Simulation summary

As2 O7 Si1 (#14) by PBEsol (remark: doubtful) => hole mass (harmonic mean over directions) 2.333 m_e